Calculated properties

Formula & Space group & System & Theory & Result \\
\hline
SnAgLu & P$\bar{6}$2m, hexagonal & Au$_{\mathrm{Ag}}$, 11.1% Au & r²SCAN & density of states within about 0.4 eV of the Fermi energy 0.159 states/eV per atom \\
LiCdInTe2Se & P1 & - & HSE06 & Debye temperature from elastic constants 174.9 K \\
Zn$_4$Sc$_3$Si$_2$ & P$\bar{6}$2m, hexagonal & (10$\bar{1}$0) surface, 22.2 Å film & SOGGA & electron work function 3.4 eV \\
Ga$_3$RhLa & I4mm, tetragonal & neutral Ga$_{\mathrm{Rh}}$, 25-atom cell & PBEsol & density of states within about 0.4 eV of the Fermi energy 0.498 states/eV per atom \\
Hf3TiSe8 & P2/m & sheet, 1 layer & HSE06+D3 & VBM depth below vacuum 5.9 eV \\
Sc5Ga2Si & Fmmm & - & PBEsol & density of states within about 0.4 eV of the Fermi energy 1.132 states/eV per atom \\
Cd3ZnSe3Te & Cm & (010) surface, 4.3 Å film & HISS & theoretical smallest valence-to-conduction band gap at the same k-point 3.443 eV \\
GaCoRuZr & F$\bar{4}$3m, cubic & - & v2-sregTM & density of states within about 0.2 eV of the Fermi energy 0.113 states/eV per atom \\